Calculated properties

Formula & Symmetry & Theory & Remark & Formation energy per atom [eV per atom] \\
\hline
BaRhIn2 & Cmcm & rMS-RPBEl & doubtful: it includes the strain energy of another functional's geometry & -0.49 \\
CoNiSnSb & Pmma & GGA-PBEsol & - & -0.23 \\
Sc$_{3}$RuGa$_{2}$Al$_{3}$ & P$\bar{6}$2m & GGA-PBEsol & - & -0.68 \\
ordered Cs$_{0.5}$Rb$_{0.5}$NaSe$_{0.5}$S$_{0.5}$ & Imm2 & r²SCAN & - & -1.30 \\
Fe$_{2}$Au$_{4}$Pd$_{3}$ & C2/m & HSE06 & - & -0.23 \\
Co5Ag2Cu & P3m1 & AM05 & doubtful: it includes the strain energy of another functional's geometry & 0.26 \\
Ca$_{4}$BiTe$_{2}$Br & I4/mmm & r²SCAN+D3(BJ)-ATM+SOC & doubtful: it includes the strain energy of another functional's geometry & -1.76 \\
NaTaBr$_{6}$ & C2/m & vdW-DF-cx & doubtful: it includes the strain energy of another functional's geometry & -1.37 \\
Mo4Co3 & P6/mmm & r²SCAN & - & 0.13 \\
ordered Mg$_{0.5}$Cd$_{0.5}$Te & R3m & LDA & doubtful: it includes the strain energy of another functional's geometry & -0.56 \\
Cs3Rb2CuSb2 & R-3m & GGA-PBEsol & - & -0.36 \\
TiSiO$_{4}$ & I4$_{1}$md & r²SCAN & - & -3.05 \\
MgHfNiZn & F$\bar{4}$3m & r²SCAN+rVV10 & - & -0.24 \\
Ba$_{3}$LaO$_{4}$ & Pmn2$_{1}$ & LDA & doubtful: it includes the strain energy of another functional's geometry & -2.81 \\
BaRuP & P4/nmm & LDA & doubtful: it includes the strain energy of another functional's geometry & -0.90 \\
TaPd & P4/mmm & r²SCAN-L & doubtful: it includes the strain energy of another functional's geometry & -0.22 \\